First-principles data

- SrZn2AlSi in I4mm, (100) surface, 4.2 Å film: r2SCAN nearest-neighbor distance averaged over all atoms 2.635 Å, slab thickness between the outermost nuclei 2.371 Å, smallest interatomic separation 2.452 Å